Calculated properties

compound, symmetry, theory, remark, result
lanthanum tin sulfide (La₂SnS₅), #55, HSE06+SOC, -, undoped conductivity over relaxation time (300 K) 1.5e-05 ×10¹⁸ per Ω m s; undoped conductivity over relaxation time (600 K) 0.013 ×10¹⁸ per Ω m s; undoped conductivity over relaxation time (900 K) 0.16 ×10¹⁸ per Ω m s
platinum germanide (Pt₂Ge₃), #62, r2SCAN+SOC, "The undoped crystal's own electrons and holes change the coefficient by 10 μV/K or more up to 10²¹ per cm³ at 300 K, up to 10²¹ at 600 K and up to 10²¹ at 900 K, and the second set's often at heavier doping and lower temperature too. Those values, of which some even have their sign reversed, hang on the overlap, and on giving electrons and holes the same relaxation time", "undoped conductivity over relaxation time (a, 300 K) 61 ×10¹⁸ per Ω m s; undoped conductivity over relaxation time (a, 600 K) 63 ×10¹⁸ per Ω m s; undoped conductivity over relaxation time (a, 900 K) 65 ×10¹⁸ per Ω m s; undoped conductivity over relaxation time (b, 300 K) 450 ×10¹⁸ per Ω m s; undoped conductivity over relaxation time (b, 600 K) 460 ×10¹⁸ per Ω m s; undoped conductivity over relaxation time (b, 900 K) 460 ×10¹⁸ per Ω m s"